Computed values

the gas-phase dissociation TiF2(OH) → TiF(OH) + F by PBE0-D3(BJ)//ωB97X-D3(BJ) (remark: not checked against measurements) -> bond dissociation energy at 0 K 6.23 eV